Simulation summary

crystal; case; method; remark; result
an isolated pair of neutral Tc and Pb atoms; lowest electronic state found, relative to the separate atoms; scalar-relativistic Hartree-Fock; not checked against measurements; "interatomic potential at 0.4 Å 7996.7 eV; interatomic potential at 0.45 Å 5585.8 eV; interatomic potential at 0.5 Å 4013.5 eV; interatomic potential at 0.6 Å 2226.7 eV; interatomic potential at 0.7 Å 1298.0 eV; interatomic potential at 0.8 Å 770.5 eV"
two-atom system of uncharged La and W in free space; lowest state found, E(AB) − E(A) − E(B); scalar-relativistic CCSD(T); "not checked against measurements; lacks spin-orbit coupling, which matters here"; "interatomic potential at 1.8 Å 3.911 eV; interatomic potential at 2 Å -1.327 eV"
two-atom system of uncharged Ni and Sr in free space; lowest state found, E(AB) − E(A) − E(B); scalar-relativistic ωB97M-V; not checked against measurements; "interatomic potential at 0.25 Å 10801.6 eV; interatomic potential at 0.3 Å 7066.6 eV; interatomic potential at 0.35 Å 4688.0 eV; interatomic potential at 0.4 Å 3258.5 eV; interatomic potential at 0.45 Å 2339.8 eV; interatomic potential at 0.5 Å 1704.6 eV"
two-atom system of uncharged N and Tl in free space; lowest state found, E(AB) − E(A) − E(B); scalar-relativistic LDA; "not checked against measurements; lacks spin-orbit coupling, which matters here"; "interatomic potential at 1.4 Å 5.919 eV; interatomic potential at 1.5 Å 2.336 eV; interatomic potential at 1.6 Å 0.286 eV; interatomic potential at 1.8 Å -1.551 eV; interatomic potential at 2 Å -2.278 eV"
two-atom system of uncharged Ni and Os in free space; lowest state found, E(AB) − E(A) − E(B); scalar-relativistic LDA; not checked against measurements; "interatomic potential at 0.35 Å 7530.0 eV; interatomic potential at 0.4 Å 5077.2 eV; interatomic potential at 0.45 Å 3546.2 eV; interatomic potential at 0.5 Å 2543.6 eV; interatomic potential at 0.6 Å 1352.9 eV; interatomic potential at 0.7 Å 727.9 eV"
two-atom system of uncharged Sc and Xe in free space; lowest state found, E(AB) − E(A) − E(B); scalar-relativistic LDA; not checked against measurements; "interatomic potential at 3.25 Å -0.049 eV; interatomic potential at 3.5 Å -0.072 eV; interatomic potential at 3.75 Å -0.080 eV"
two-atom system of uncharged S and Ta in free space; lowest state found, E(AB) − E(A) − E(B); scalar-relativistic CCSD(T); "not checked against measurements; lacks spin-orbit coupling, which matters here; less sure, as one determinant describes the pair poorly"; interatomic potential at 1.1 Å 78.95 eV
an isolated pair of neutral Li and Mo atoms; lowest electronic state found, relative to the separate atoms; scalar-relativistic PBE0; not checked against measurements; interatomic potential at 2.4 Å -0.592 eV